PET-MAD-S 1.6 (machine-learned potential) predicts that ZrAuGa2 (space group P4/mmm) has a bulk modulus K of 100 GPa.
PBEsol gives Fr4AgBr3 (space group Cmmm) a bulk modulus K of 11 GPa.
rVV10 gives Zr2S3Se (space group C2/m) a bulk modulus K of 36 GPa.
PBEsol gives V2MoCr (space group Fm-3m) a bulk modulus K of 238 GPa.
PBEsol predicts that In3SnGe2Sb3 (space group R3) has a bulk modulus K of 45 GPa.
MACE-MPA-0 (machine-learned potential) predicts that Ni2Cu2InSn (space group I4mm) has a bulk modulus K of 100 GPa.
r2SCAN predicts that CsYIn2BrCl5 (space group P1) has a bulk modulus K of 5 GPa.
PET-OMat-S (machine-learned potential) gives KCaI2Br (space group P1) a bulk modulus K of 12 GPa.